Relaxed structures from a DFT study of Ge on Si's site next to Si on N's site in Si3N4 (P63/m); on the N site with 3 Si at a mean 1.74 Å

They can include metastable forms, forms that only their symmetry keeps from distorting, and reference structures, such as a clean host or a free molecule. Many lattices were held, and may come from another functional. Learned potentials proposed many of the starting structures, and made any amorphous part.

A supercell with the defect (1 Ge, 95 N and 72 Si atoms, charge +2, net moment 1 μB), relaxed in HSE06:
168
Lattice="0 -13.173 0 11.4082 -6.5865 0 -3.8027 6.5865 11.6245" pbc="T T T"
N 8.623 -15.346 0.726
Si 5.399 -14.708 0.726
Si 10.003 -14.304 0.725
N 5.17 -12.987 0.724
N 1.363 -11.149 0.729
N 9.03 -10.953 0.725
Si 7.202 -10.581 0.724
Si -0.21 -10.4 0.728
Si 9.18 -9.104 0.727
N 7.526 -8.887 0.726
N 4.823 -8.78 0.726
N -0.001 -8.71 0.725
Si 1.609 -8.088 0.726
Si 6.213 -7.748 0.726
Ge 10.578 -6.639 0.729
N 1.429 -6.37 0.727
N 5.173 -4.635 0.726
Si 3.595 -3.914 0.727
N 1.06 -2.207 0.727
N 3.811 -2.203 0.728
Si 2.455 -1.145 0.728
N 10.039 -8.625 2.141
N 10.378 -17.5 2.18
Si 7.815 -15.843 2.179
N 6.231 -15.147 2.182
N 2.382 -13.367 2.177
N 9.938 -13.348 2.166
Si 5.121 -12.066 2.193
Si 2.192 -11.634 2.183
Si 9.843 -11.642 2.23
N 6.563 -11.09 2.203
N 3.786 -10.978 2.18
Si 4.006 -9.264 2.183
N 2.428 -8.549 2.179
N 6.241 -6.803 2.168
Si 1.41 -5.444 2.182
Si 8.994 -5.402 2.225
Si 6.01 -5.076 2.176
N 0.017 -4.404 2.174
N 2.784 -4.401 2.18
N 7.602 -4.397 2.172
Si 0.291 -2.712 2.198
N 8.62 -15.347 3.631
Si 5.391 -14.71 3.641
Si 10.008 -14.313 3.636
N 5.175 -12.991 3.645
N 1.361 -11.195 3.638
N 8.982 -11.181 3.638
Si 7.377 -10.517 3.642
N -0.008 -8.751 3.626
N 4.826 -8.768 3.627
N 7.602 -8.801 3.596
Si 1.593 -8.098 3.635
Si 9.182 -8.113 3.628
Si 6.224 -7.748 3.631
N 1.409 -6.376 3.631
N 5.176 -4.63 3.624
Si 3.593 -3.915 3.636
N 1.021 -2.158 3.639
N 3.799 -2.201 3.631
Si 2.436 -1.141 3.64
Si -0.209 -10.465 3.654
N 9.035 -6.388 3.653
Si 5.168 -12.027 5.087
Si 2.205 -11.649 5.092
N 3.798 -10.977 5.085
N 6.579 -11.009 5.085
Si 4.012 -9.262 5.086
N 2.427 -8.556 5.081
N -1.423 -6.78 5.084
N 6.203 -6.797 5.077
Si 1.38 -5.429 5.086
Si 8.992 -5.429 5.107
Si -1.592 -5.056 5.102
Si 6.016 -5.071 5.079
N -0.001 -4.385 5.077
N 2.781 -4.41 5.082
N 7.609 -4.396 5.079
Si 0.208 -2.669 5.093
Si 7.815 -2.677 5.088
N -1.382 -1.973 5.073
N 6.227 -1.982 5.092
N 2.392 -0.201 5.091
N -1.022 2.189 5.091
N 8.62 -15.343 6.538
N 5.213 -12.974 6.535
N 1.371 -11.204 6.546
N 8.975 -11.193 6.543
Si -0.212 -10.492 6.547
Si 7.388 -10.494 6.536
N -0.004 -8.777 6.537
N 4.821 -8.763 6.536
N 7.602 -8.779 6.528
Si 1.59 -8.107 6.535
Si 9.195 -8.107 6.537
Si -1.384 -7.735 6.539
Si 6.22 -7.741 6.535
N 1.4 -6.382 6.53
N 5.177 -4.615 6.527
Si 3.588 -3.915 6.533
N 1.015 -2.17 6.541
Si 5.391 -1.527 6.544
Si 2.421 -1.154 6.542
N 9.018 -6.381 6.55
N 3.799 -2.199 6.55
Si 5.186 -12.019 7.974
N 3.805 -10.983 8
N 6.58 -10.986 7.99
Si 4.012 -9.265 7.987
N 2.426 -8.563 7.986
N -1.415 -6.784 7.991
N 6.185 -6.783 7.988
Si 1.365 -5.44 7.982
Si -1.599 -5.059 7.994
Si 6.016 -5.058 7.97
N -0.006 -4.388 7.992
N 2.778 -4.426 7.985
N 7.607 -4.386 7.998
Si 0.208 -2.674 7.992
Si 7.815 -2.67 7.986
N -1.378 -1.971 7.991
N 6.224 -1.977 8.007
N 2.402 -0.211 8
Si -2.419 1.159 7.996
Si 2.212 1.515 7.994
N -1.021 2.181 7.997
Si 7.395 -10.466 9.427
N 4.817 -8.762 9.444
N 7.597 -8.752 9.447
Si 1.589 -8.121 9.435
Si -1.367 -7.726 9.441
Si 6.204 -7.727 9.437
N 1.37 -6.403 9.426
N -2.443 -4.607 9.446
N 5.18 -4.597 9.434
Si 3.575 -3.932 9.429
N 1.022 -2.181 9.449
Si -2.209 -1.512 9.44
Si 2.423 -1.162 9.446
N -2.391 0.21 9.447
N 5.233 0.197 9.428
Si -0.208 2.673 9.443
N -2.781 4.429 9.44
N -0.003 -8.786 9.45
N 3.799 -2.216 9.481
Si 5.38 -1.529 9.451
N 1.374 1.957 9.451
Si 6.04 -5.055 10.843
Si 5.191 -11.989 10.857
N 3.8 -10.984 10.906
N 6.574 -10.914 10.901
Si 4.013 -9.257 10.896
N 2.429 -8.559 10.894
N -1.422 -6.78 10.904
N 6.136 -6.761 10.908
Si 1.318 -5.479 10.879
Si -1.611 -5.048 10.899
N 2.761 -4.504 10.869
N -0.017 -4.391 10.897
N 7.623 -4.404 10.901
Si 0.202 -2.678 10.893
N -1.375 -1.963 10.895
N 6.237 -2.04 10.937
N 2.438 -0.217 10.908
Si -2.392 1.142 10.896
Si 2.207 1.51 10.899
N -1.019 2.186 10.898
Si -3.511 3.874 10.881
